DFT results

crystal; space group; system; theory; remark; formation energy per atom [eV per atom]
AuLiB₂Si₂; P3̄m1; -; PBE; -; 0.19
ordered AlSb₀.₂₅As₀.₇₅; P3m1; -; PET-OMat-S (machine-learned potential); -; -0.37
AlGa₂As₃; Cm; Cm ordering, 50% unlike pairs; r2SCAN; doubtful: it includes the strain energy of another functional's geometry; -0.51
NbTa₂HfC₄; Pmm2; -; PET-OMAD-S (machine-learned potential); -; -0.78
GeBi2Se2Te2; -; sheet; rVV10; -; -0.15
SiSn; P-3m1; -; PBE; -; 0.25
Ta7Co6; R-3m; -; PBE; -; -0.25
PtVS₄; P2/m; -; rSCAN; doubtful: it includes the strain energy of another functional's geometry; -0.63
ZnNaO₄; P2/m; -; PBE+D3(BJ); doubtful: it includes the strain energy of another functional's geometry; -0.75
ordered Ta₀.₅Nb₀.₅N; P4/mmm; -; PBE; -; -0.90
TiZr₂HfO₈; Cmmm; -; LDA; doubtful: it includes the strain energy of another functional's geometry; -3.65
TiSn3S5Se3; Pm; -; PBE+D3(BJ); -; -0.63
MnY₂C₄; Ibam; -; PBE; -; -0.28
PdBa₂O₃; Immm; -; MACE-MPA-0 (machine-learned potential); -; -2.06
Ca2RuTaO6; I4/m; -; PBE; -; -2.43
AlGaIn₅N₇; R3m; -; MACE-MPA-0 (machine-learned potential); -; -0.17
NbTaLi₂O₆; R3; -; PBE; -; -2.61
WSe2; -; sheet; PET-OMAD-S (machine-learned potential); -; -0.47
MoReSe₄; P6̄m2; -; LDA; doubtful: it includes the strain energy of another functional's geometry; -0.34
Bi₂Hg₃S₂Cl₈; C2/m; -; PET-OMAD-S+D3(BJ) (machine-learned potential); -; -0.84
ordered AlP₀.₈As₀.₂; Cm; -; PBEsol; -; -0.54
TaWMo; P3m1; -; PET-OMat-S (machine-learned potential); -; 0.29
AgPtMnGe; F4̄3m; -; AM05; -; -0.05
Al₅In; C2/m; -; SevenNet-l3i5 (machine-learned potential); -; 0.09
MnAuS₂; R3̄m; -; PBEsol; -; -0.47
vacancy-ordered double perovskite rubidium hafnium chloride; Fm3̄m; -; PET-OMat-S (machine-learned potential); -; -2.18
SbPbO₂; P6₃/mmc; -; LDA; doubtful: it includes the strain energy of another functional's geometry; -1.01
ordered Ge₀.₇₅Si₀.₂₅; R3m; -; r2SCAN; -; 0.01
SnHf₃S₈; P3̄m1; -; rVV10; -; -1.40
AlYSe₃; R3c; -; MACE-MPA-0 (machine-learned potential); -; -1.25
VTi₃HfN₅; Cm; -; MACE-MPA-0 (machine-learned potential); -; -1.64
L12 NiAu3; Pm-3m; -; PET-OMat-S (machine-learned potential); -; 0.07